First-principles data

* GaAl5N4P2 (No. 156), point defect Ge_P (next to 4 Al), 1-in-8 replacement: r²SCAN computed energy gap between occupied and unoccupied states 0.000 eV
* CdHg3Te4 (No. 160), point defect v_Te⁰ (site 3 of 4), 32 atoms per supercell: LDA computed energy gap between occupied and unoccupied states 0.000 eV
* Ca3SiO (No. 74): LDA (VWN) computed energy gap between occupied and unoccupied states 0.000 eV
* Ti4SnTe8 (No. 166), point defect C_i⁰, 26 atoms per supercell: optB86b-vdW computed energy gap between occupied and unoccupied states 0.000 eV
* CuBiSe2 (No. 62), point defect Mg_Cu, 25% Mg substitution: r²SCAN computed energy gap between occupied and unoccupied states 0.000 eV
* Mg2C (No. 225), point defect Y_Mg, 1-in-32 replacement: HSE06 computed energy gap between occupied and unoccupied states 0.000 eV
* VS2N3Br2 (No. 2), point defect Va_Br⁰ (1-fold site), 32 atoms per supercell: rVV10 computed energy gap between occupied and unoccupied states 0.084 eV
* TlGeVCl6 (No. 149), point defect O_i⁰, 27 atoms per supercell: GGA-PBEsol computed energy gap between occupied and unoccupied states 0.017 eV
* InGaAl4P6 (No. 156), point defect In_P⁰ (site 5 of 6), 36 atoms per supercell: GGA-PBEsol (remark: doubtful: the moment doesn't fit the electron count, so bands are partly filled on this k-mesh) computed energy gap between occupied and unoccupied states 0.000 eV
* Ta5Nb2N7 (No. 187), substitutional vanadium impurity at the Nb site, 12.5% V substitution: HISS+SOC computed energy gap between occupied and unoccupied states 0.043 eV
* In8PAs3Sb4 (No. 160), point defect Sb_As⁰ (site 2 of 3), 48 atoms per supercell: r²SCAN computed energy gap between occupied and unoccupied states 0.000 eV
* Cu2MoO5 (No. 12): HSE06 computed energy gap between occupied and unoccupied states 2.824 eV, maximum atom-resolved spin moment 0.747 μB
* ε-InSe, Re substituting for Se (site 1 of 2), 1 in 16: PBEsol+SOC (remark: doubtful: the moment doesn't fit the electron count, so bands are partly filled on this k-mesh) computed energy gap between occupied and unoccupied states 0.061 eV
* chalcopyrite MgSiP2, point defect Pd_Si, 1-in-16 replacement: r²SCAN computed energy gap between occupied and unoccupied states 0.236 eV
* CoAl2TeO8 (No. 65), point defect Co_Al⁰, 24 atoms per supercell: MS0 computed energy gap between occupied and unoccupied states 0.333 eV
* gamma-CuMoO4 (No. 2), point defect N_O (site 6 of 12), 1-in-24 replacement: GW (G0W0@r2SCAN) computed energy gap between occupied and unoccupied states 1.212 eV
* W3MoS7Te (No. 156), point defect As_S (site 2 of 7), 1-in-28 replacement: HSE06+D3(BJ) computed energy gap between occupied and unoccupied states 0.000 eV
* In5GaP3Sb3 (No. 156), point defect Bi_Sb (site 1 of 3), 1-in-9 replacement: BLYP+D3 computed energy gap between occupied and unoccupied states 0.000 eV
* ScPoBr (Pmmn), neutral Po-on-Br antisite, 24-atom cell: SCAN computed energy gap between occupied and unoccupied states 0.000 eV
* GaAl3As4 (No. 160), point defect v_As⁰ (site 6 of 8), 48 atoms per supercell: HSE06 computed energy gap between occupied and unoccupied states 0.000 eV
* W9Mo2Si16 (P1), far pair: r²SCAN computed energy gap between occupied and unoccupied states 0.000 eV
* antifluorite Mg2Ge: LDA computed energy gap between occupied and unoccupied states 0.102 eV
* Bi2S3 (No. 2), point defect Ti_Bi (site 2 of 3), 1-in-12 replacement: HSE06 computed energy gap between occupied and unoccupied states 1.257 eV, net magnetic moment of the simulation cell (spin only) 1 μB, maximum atom-resolved spin moment 0.880 μB
* NaCaIrH6 (No. 216), point defect Ir_Na⁰, 72 atoms per supercell: N12 computed energy gap between occupied and unoccupied states 0.526 eV
* gamma-WO3, point defect Sc_W (site 1 of 2), 1-in-8 replacement: DD-RSH-CAM computed energy gap between occupied and unoccupied states 1.896 eV, maximum atom-resolved spin moment 0.820 μB
* Hg3SSe2 (No. 36), point defect Cl_Se, 25% Cl substitution: HSE06 computed energy gap between occupied and unoccupied states 0.000 eV
* monoclinic wolframite ScNbO4, point defect Ru_Sc, 1-in-4 replacement: r²SCAN computed energy gap between occupied and unoccupied states 0.653 eV
* Ba2Ag2AsSb (No. 187), point defect v_As⁰, 24 atoms per supercell: HSE06 computed energy gap between occupied and unoccupied states 0.000 eV
* In3Ga3P2As4 (No. 1), point defect v_As⁰ (site 4 of 4), 24 atoms per supercell: HSE06 computed energy gap between occupied and unoccupied states 0.000 eV
* wurtzite InAs (P63mc), Se substituting for In, 1 in 18: LDA computed energy gap between occupied and unoccupied states 0.000 eV
* hexagonal WSi2 (P6222), Mn substituting for Si, 1 in 18: HSE12s (remark: doubtful: the cell isn't fully relaxed) computed energy gap between occupied and unoccupied states 0.000 eV, net magnetic moment of the simulation cell (spin only) 3.75 μB, maximum atom-resolved spin moment 4.152 μB
* KCuS (No. 194), point defect Ba_K, 1-in-8 replacement: DD-RSH-CAM computed energy gap between occupied and unoccupied states 0.000 eV